Computed values

Crystal  Symmetry  System  Method  Remark  Formation energy [eV]
TaHfS2Se2  P3m1  neutral antisite Se on the S sublattice (Se_S) (next to 3 Ta), 24-site supercell, all Δμ = 0 relative to the elemental phases  r2SCAN+rVV10+SOC  doubtful: it includes the strain energy of another functional's geometry  0.42